{"formula": "GaTe", "case": "sheet, +2% biaxial strain in its plane", "xc": "r2SCAN+rVV10", "theoretical min. direct gap [eV]": 1.776}
{"formula": "cesium magnesium fluoride (CsMgF3)", "sg": "Pm-3m, cubic", "case": "in the unit cell of RbMgF3", "xc": "GW (G₀W₀@LDA)", "theoretical min. direct gap [eV]": 10.98}